Task: estimate the MACE-MPA-0 (machine-learned potential) result for BaSrZrSnO6 [I4/mmm, no. 139] (remark: doubtful: the cell and its end members may not have kept one structure).
Answer: Ba2ZrSnO6–Sr2ZrSnO6 mixing energy (P4/mmm endmembers as reference) 2.641 meV per atom

Q: What does GGA-PBE give for Ba3SrZr2Sn2O12 [I4mm, no. 107] (remark: doubtful: it includes the strain energy of another functional's geometry)?
A: The Ba2ZrSnO6–Sr2ZrSnO6 mixing energy (P4/mmm endmembers as reference) is 0.782 meV per atom.